Computed values

formula, space group, theory, result
MgPdF6, R-3, r2SCAN shifted to the HSE06 gap, n(E ⊥ c) at 589 nm 1.74; refractive index n in the crystallographic c direction at λ = 589 nm 1.76
KScH2As2O8, C2/c, r2SCAN shifted to the HSE06 gap, real part of the refractive index at 589 nm with the electric field 13° off the a axis 1.63; refractive index along the b axis at 589 nm 1.65; RI at 589 nm (33° from the c axis) 1.69